Calculated properties

amorphous oxide of In and Ga in the atomic ratio 1:1, In atom (neighbours O at 2.08, 2.10, 2.13 and 2.23 Å; H at 1.89 Å; nearest metal In at 3.15 Å; 1.89 Å from the defect) at an O vacancy holding one H (charge 0; as H on metal; the missing O was bonded to 2 In and 1 Ga; nearest metals Ga at 2.0 Å, In at 2.0 Å, In at 2.1 Å, In at 3.7 Å and Ga at 3.7 Å) by r²SCAN (remark: a learned potential made the glass; it may ionize in a larger cell; this form is never the stable one in HSE06) -> s-orbital spin population in the atom's PAW sphere -0.003 electrons, p component of the local spin magnetization in the PAW sphere 0.008 electrons, atomic d spin population ρd within the PAW radius 0.007 electrons
hafnon (hafnium silicate), Sb_Hf defect, net spin 1 μB at charge 0 and 0 μB at charge -1 by DD-r2SCAN (remark: one charge is never the lowest (negative U)) -> acceptor ionization energy (0/1-) 3.94 eV, (0/1-) defect level below the bottom of the conduction band 4.65 eV
amorphous Ga2O3, O atom (neighbours Ga at 1.86 Å (which has 4 O), Ga at 1.95 Å (5 O), Ga at 2.15 Å (5 O); 2.62 Å from the defect) at an O vacancy with one H 3.0 Å away (charge 0; as H on metal; the missing O was bonded to 3 Ga; the metals nearest to the vacant site are Ga at 1.2 Å, Ga at 1.8 Å, Ga at 2.5 Å, Ga at 3.1 Å and Ga at 3.2 Å) by LAK on r2SCAN geometries (remark: a learned potential made the glass; this form is never the stable one in HSE06) -> s-orbital spin population in the atom's PAW sphere 0.006 electrons, p component of the local spin magnetization in the PAW sphere 0.073 electrons
a rearranged form of bare monoclinic ZrO2(001), after adsorbing 11.2 HF per nm², 1.07 nm² cell by HSE06//r2SCAN+rVV10 (remark: a rebuilt layer, which a real surface needn't reach) -> E_vac(modified) − E_vac(unmodified), each relative to the potential deep in the slab -0.85 eV
bilayer of PtSSe (S-Pt-Se from the bottom) on GaS with its upper layer shifted 1/6 of the cell's long diagonal from AbbA AcB stacking, sites lettered from the bottom, anions in capitals, strained to a common lattice, AbbA BaC is at 1/3 by r2SCAN+rVV10 (remark: not checked against measurements) -> stacking energy relative to AbbA BaC 47.41 meV per unit cell, vdW gap d_vdW (atomic plane to atomic plane) 3.465 Å, electrostatic potential offset between vacuum plateaus (top minus bottom) 638.2 mV
2H-WSe2 [P63/mmc], O on Se's site next to interstitial H, 2H polytype, at the measured lattice, charge +1, C3v symmetry, local vibrational mode: the 2nd highest of 4, a bend or wag of H across its bond to O, 2-fold degenerate by HSE -> harmonic wavenumber ν̃ 816 cm⁻¹
an extra Sb atom in hydrogenated amorphous silicon carbide (SiC:H) with 42% H, charge 0, mean over cells' lowest sites by r²SCAN (remark: not checked against measurements; the glass is a bond-switching model) -> heat of solution relative to bulk Sb 1.81 eV, solution energy with a gas-phase Sb atom as reference -0.73 eV
the aqueous cleavage of the Si-Ge bond of SiH2(OH)-Ge(SiH3)3 (a cluster model of SiGe) by HF2⁻, 3 further explicit waters, etchant at 1 mol/L, associative path by r2SCAN-D4/SMD//B3LYP-D4 (remark: this method missed its lab check; rough, as its top isn't a saddle; ωB97M-V's barriers for Ge and SiGe are far above those from measured etch rates) -> largest free energy barrier at 25 °C measured from the reactants or any preceding minimum 41.0 kJ mol⁻¹, log10 of the reaction rate per bond in 1/s from the Eyring equation at 25 °C with 1 M etchant 5.6
Si-Si bond-breaking attack of OH⁻(aq) on the SiH(SiH3)2-SiH3 cluster model of silicon, 1 further explicit water, etchant at 1 mol/L, associative path by ωB97M-V/SMD//B3LYP-D4 (remark: this method missed its lab check; with so few waters the separated reactants lie too high, so the etchant seems too reactive) -> ΔEel(separated reactants → reactant complex) -14.3 kJ mol⁻¹, electronic energy of the first saddle point (Si–O bond formation) measured from the separated reactants -20.6 kJ mol⁻¹, electronic energy of formation of the first intermediate (adduct) from the isolated reactants -42.1 kJ mol⁻¹, electronic energy of TS2 (Si–Si bond cleavage) relative to separated reactants -22.7 kJ mol⁻¹, electronic energy of the post-cleavage intermediate Int2 (new ligand on the central atom) relative to the separated-reactant asymptote -26.0 kJ mol⁻¹, electronic energy of the third saddle point (H transfer) relative to the separated-reactant limit -15.0 kJ mol⁻¹
short-circuited Ir/o-Hf0.5Zr0.5O2/Ir heterostructure (polar Pca2_1 phase, all layers (111)-oriented), 6 cation planes thick, ordered alloy, fcc Ir strained to fit the film, abrupt single-domain model, polarization counted from cubic fluorite, with 1/2 N added for each outermost cation at its top interface, polarized toward the top interface by PBEsol on r2SCAN+rVV10 geometries (remark: not checked against measurements) -> Ez in the film (+z along the out-of-plane polarization) 0.9 MV/cm
MoH2* + H* → MoH* + H2* reaction on the tetragonal polymorph of MoSi2, (110) surface, Mo/Si-terminated by RPBE//rev-vdW-DF2 (remark: the saddle has no imaginary mode on a rigid slab) -> transition-state energy relative to the separately adsorbed reactants 0.61 eV
dissociation of adsorbed Al(CH3)3 into adsorbed Al(CH3)2 and CH3 on the Al/Rh-terminated RhAl(110) surface bearing 5.9 Cl atoms per nm², 1.01 nm² cell by optB88-vdW//rev-vdW-DF2 (remark: the same calculation in rev-vdW-DF2 missed its lab check on clean surfaces' barriers; the layer rearranges into a higher form than its reference, and a lower one may exist) -> forward barrier Ea,fwd, referenced to the adsorbed reactant 0.12 eV, reverse barrier referenced to the products adsorbed separately 0.53 eV, ETS relative to the gas-phase reactant -0.74 eV
hydroxylated monoclinic HfO2(-111), with 2.3 terminal OH, 2.3 bridging OH and 2.3 H2O per nm², reaction O-H* + AlCl3 → O-AlCl2* + HCl (first ligand exchange), 1.31 nm² cell by transition-state theory on RPBE//r2SCAN+rVV10 (remark: r2SCAN+rVV10 missed its lab check on barriers; other bonds change too) -> log10 of the first-order rate constant in s⁻¹ for barrier crossing from the adsorbed state at 100 °C 8.2, log10 of the first-order rate constant in s⁻¹ for barrier crossing from the adsorbed state at 200 °C 9.1, log10 of the first-order rate constant in s⁻¹ for barrier crossing from the adsorbed state at 300 °C 9.8, log10 of the first-order rate constant in s⁻¹ for barrier crossing from the adsorbed state at 400 °C 10.2
hydroxyl-covered wurtzite-type ZnO(0001) bearing 5.6 bridge-bonded OH groups per square nanometer, N atom (in H3N2; bonded to H and N, and to 2 Zn of the surface) of the adsorbed product of the step OH* + N2H4 → NHNH2* + H2O, coverage 0.92 per nm² by r2SCAN on r2SCAN+rVV10 geometries (remark: the slab has an unscreened polarization field; the product may have lower forms) -> Q_Bader of N (ground state) -0.88 e, Bader charge on N in the core-hole state, including the charge of the hole -0.88 e, ΔN_Bader of the adsorbate (core-hole state minus ground state, overestimates charge transfer) 0.39
diamond cubic silicon [No. 227], O_Si defect, net spin 1 μB at charge +1 and 0 μB at charge 0 by r²SCAN (remark: it has rearranged away from the named sites; one charge would lose its carrier to a band; this method missed its lab check) -> (1+/0) defect level above the top of the valence band -0.10 eV, donor ionization energy (1+/0) 0.87 eV; vs expt.: Si (Fd-3m): defect level below the conduction band 0.03 eV (for O, donor), defect level below the conduction band 0.16 eV (for O, donor)
the reaction Al(C2H5)3F* → Al(C2H5)3* + F* on Al/Ru-terminated RuAl(110) by harmonic transition-state theory on RPBE//rev-vdW-DF2 -> common logarithm of the rate constant of the back reaction in s⁻¹ per site, at 300 °C and unit coverages 11.3
zinc telluride [No. 216], H_Te defect, charge +1, H relaxed off the site, like an interstitial beside a vacancy by HSE -> H–Zn distance for the 2 nearest Zn atoms among the neighbors of H and of its initial site 1.80 Å, k_stretch(H–Zn) for the 2 nearest Zn neighbouring H or its starting site 1.5 eV/Å², d(H–Zn) for the 3rd–4th closest Zn atoms among the neighbours of H and of its original site 4.03 Å, stretching constant k(H–Zn) for the 3rd–4th nearest Zn among atoms neighboring H or its starting site -0.1 eV/Å²
palladium monosilicide [No. 62], MnP-type structure, axes b < a < c, in tension along [100], other stresses relaxed by r²SCAN -> dilatation at 1% applied strain in tension 0.3 %, dilatation at 2.5% applied strain in tension 0.7 %, dilatation at 5% applied strain in tension 1.1 %, dilatation at 7.5% applied strain in tension 1.6 %, dilatation at 10% applied strain in tension 1.8 %, dilatation at 12.5% applied strain in tension 2.1 %
titanium disilicide [No. 63], vacancy-mediated Mo diffusion, on Ti's site, paired with a vacancy of Ti, axes a < c < b, rich limits set by the pure elements or spontaneous vacancies, ignoring other compounds by PBEsol on r2SCAN geometries (remark: the same calculation in r2SCAN missed its lab check; diffusion in real samples may be far faster) -> Q with thermal equilibrium vacancies (Ti-rich limit) 7.98 eV, Q with thermal equilibrium vacancies (Si-rich limit) 5.96 eV
reaction Ir(MeCp)(cod)* + H* → Ir(cod)* + MeCpH* on Ir(100), MeCpH: 1-methylcyclopentadiene, cod: 1,5-cyclooctadiene by harmonic transition-state theory on r2SCAN+rVV10//rev-vdW-DF2 (remark: the same calculation in rev-vdW-DF2 missed its lab check on barriers; the path may rise further; only an estimate, as no saddle converged) -> base-10 logarithm of the per-site forward rate constant in s⁻¹ at 200 °C and unit coverages 11.8, base-10 logarithm of the per-site forward rate constant in s⁻¹ at 300 °C and unit coverages 11.8, base-10 logarithm of the per-site forward rate constant in s⁻¹ at 400 °C and unit coverages 11.7, common logarithm of the rate constant of the back reaction in s⁻¹ per site, at 300 °C and unit coverages -17.2
I adatom on Cl-precovered, Si-terminated TaSi2(10-12) (9.2 Cl/nm²), 1.53 nm² cell by rev-vdW-DF2 (remark: the surface itself rearranges; the layer has a lower arrangement that the search missed; may include a further rebuilding of the surface; the layer is metastable) -> net charge of the adsorbed species by Bader analysis -0.34 e, adsorption-induced work function change 0.00 eV, highest harmonic vibrational frequency of the adsorbate 123 cm⁻¹
CF2C(O)CHC(CF)O* dissociating to CC(O)CHC(CF2)O* + F* on Al/Cu-terminated θ-CuAl2(101) by harmonic transition-state theory on optB88-vdW//rev-vdW-DF2 (remark: the same calculation in rev-vdW-DF2 missed its lab check on barriers) -> log10 kf(200 °C) in s⁻¹ 11.8, log10 kf(300 °C) in s⁻¹ 11.9, log10 kf(400 °C) in s⁻¹ 12.0, common logarithm of the rate constant of the back reaction in s⁻¹ per site, at 300 °C and unit coverages -8.9
the reaction O2* → 2 O* on Rh(211) precovered with 7.5 O per nm², 1.07 nm² cell by harmonic transition-state theory on r2SCAN+rVV10//rev-vdW-DF2 (remark: the same calculation in rev-vdW-DF2 missed its lab check on clean surfaces' barriers; the layer rearranges into a higher form than its reference, and a lower one may exist; any barrier to entering the layer is left out; no saddle, as the path falls straight to the products; the slab's lower magnetic state isn't used) -> base-10 logarithm of the reaction probability per incident gas molecule at 300 °C, if not blocked by the layer 0.0
bixbyite scandia, Va_Sc–N_O complex, charge +4, C1 symmetry, local vibrational mode: the 5th highest of 5 found about its light atoms by r²SCAN -> modal KE fraction (O neighbour, 1.28 Å from defect N) 0.39, modal KE fraction (O neighbour, 1.25 Å from defect N) 0.22, modal KE fraction (O neighbour, 1.23 Å from defect N) 0.18, fraction of the mode's kinetic energy localized on the defect's N atom 0.17
acid hydrolysis of the Si-C bond of Si(OH)3-CF3 by H3O⁺ in water (cluster model of an as-deposited or plasma-treated low-k film), 3 further explicit waters, etchant at 1 mol/L, associative path by ωB97M-V/C-PCM//B3LYP-D4 (remark: this method missed its lab check; the change with temperature is unreliable; probably too high, as the hydronium must stay beside the bond) -> log10 of the reaction rate per bond in 1/s from the Eyring equation at 80 °C with 1 M etchant -14.0, log10 of the reaction rate per bond in 1/s from the Eyring equation at 160 °C with 1 M etchant -11.2
CNH on Al-terminated NiAl(100) by optB88-vdW//rev-vdW-DF2 (remark: the same calculation in rev-vdW-DF2 missed its lab check) -> formation energy relative to CH4(g), NH3(g) and H2(g) 0.79 eV
alpha-quartz silica, F_i defect, net spin 0 μB at charge +1 and 1 μB at charge 0, in a metastable form at charge 0 by HISS (remark: the same atoms are lower as another defect; a lower electronic state was found; such values missed their lab check) -> reorganisation energy λ for q = +1, starting at the q = 0 equilibrium geometry 3.12 eV, mean number of phonons emitted (Huang–Rhys factor) on relaxing in charge state +1 from the charge 0 geometry 38, 1D effective phonon energy ħΩ, charge +1, +1/0 CCD 80 meV, reorganisation energy λ for q = 0, starting at the q = +1 equilibrium geometry 5.14 eV, mean number of phonons emitted (Huang–Rhys factor) on relaxing in charge state 0 from the charge +1 geometry 110, 1D effective phonon energy ħΩ, charge 0, +1/0 CCD 45 meV
isolated Bi adatom at the B-type step (triangular microfacet) on Cu(111) by transition-state theory on RPBE with r2SCAN+rVV10's prefactor (remark: the same calculation in r2SCAN+rVV10 missed its lab check on barriers; the prefactor is assumed, and may be tenfold off; only a scale, as the barrier is under 3 kT) -> kex,down per path (T = 25 °C) 1.6e+11 s⁻¹, kex,down per path (T = 100 °C) 2.3e+11 s⁻¹, kex,down per path (T = 250 °C) 3.6e+11 s⁻¹, kex,down per path (T = 400 °C) 4.5e+11 s⁻¹
O2 adsorbed on GaN(0001), Cl-terminated at θ = 3/4 with respect to top Ga, coverage 0.95 per nm², intact by r2SCAN+rVV10 (remark: the slab has an unscreened polarization field) -> net charge of the adsorbed species by Bader partitioning -0.01 e, adsorbate-induced shift of the vacuum level -0.01 eV, absolute net spin population of the adsorbate from Hirshfeld analysis 1.99 μ_B
zinc-blende Si0.5Ge0.5, F_i–Sn_Ge complex, an ordered alloy, charge +1, C1 but nearly Cs symmetry, local vibrational mode: the 3rd highest of 5 found about its light atoms, mostly of atoms other than the defect's F by r²SCAN (remark: the defect has a further local mode, which wasn't calculated) -> harmonic wavenumber ν̃ 428 cm⁻¹, vibrational wavenumber in the harmonic approximation using a cell with 64 sites and a single k point 425 cm⁻¹, harmonic vibrational frequency with silicon-30 substituted for silicon-28 at a site 1.68 Å from the defect's fluorine atom 422 cm⁻¹
a C dangling bond (backed by three Si) with added SH near the interface of SiO2 on the polar faces of 4H-SiC, 1.0 Å into the 4H-SiC from interface 2, the C face, (000-1), of 4H-SiC against SiO2 by HSE (remark: one site in one model; its depth differs with its charge) -> net spin moment of the cell at charge +1 1 μ_B, largest atomic Hirshfeld spin population, on S, charge state +1 0.41 μ_B
amorphous In-Ga-Zn oxide (In:Ga:Zn = 2:3:1), O atom (neighbours Ga at 1.85 Å (which has 4 O), Zn at 2.02 Å (4 O), Ga at 2.15 Å (6 O), In at 2.17 Å (5 O); 3.77 Å from the defect) at an O vacancy (charge +2; the missing O was bonded to 1 In, 2 Ga and 1 Zn; nearest metals In at 2.0 Å, Ga at 2.0 Å, Zn at 2.2 Å, Ga at 2.4 Å and Ga at 3.4 Å) by r²SCAN (remark: such values missed their lab check; a learned potential made the glass; includes a lasting rearrangement of the glass) -> NQCC C_Q for ¹⁷O -2.21 MHz, EFG asymmetry parameter η 0.21